{"formula": "orthorhombic V2TiHfO8", "sg": "No. 21", "xc": "PW91", "remark": "doubtful: it includes the strain energy of another functional's geometry", "excess enthalpy over a mechanical mixture of I-4m2 TiVO4 and I-4m2 HfVO4 [meV per atom]": -0.077}